DFT results

L12 Fe3Pt(111) slab, 10.6 Å film / DFT (PBEsol) / net magnetic moment μ: 2.1 Bohr magnetons per atom
FeB-type BMn in Pnma / DFT (PBEsol) / net magnetic moment μ: 0.9 Bohr magnetons per atom [measured: saturation moment per atom = 0.97 μB (0 K)]
GdGaO3 in C2/m, (001) surface, 11.6 Å film / DFT (PBEsol) / net magnetic moment μ: 1.4 Bohr magnetons per atom
LaNdTe6 in Amm2 / PBE+D3(BJ) / net magnetic moment μ: 0.4 Bohr magnetons per atom